{"compound": "4H-silicon carbide", "space_group": "P63mc, no. 186", "system": "iridium-on-silicon substitution, 4H polytype, charge 0, spin 1/2, on the hexagonal site of Si, about Cs symmetry, nucleus: Si with 4 C at 1.86 to 1.88 Å, 3.11 Å from the atom with the most spin, mean of 2 alike", "method": "DFT-HSE06", "remark": "the isotropic part lacks core polarization", "isotropic ²⁹Si hyperfine coupling a [MHz]": -22.0, "axial ²⁹Si hyperfine coupling b (A∥ = a + 2b) [MHz]": -1.47}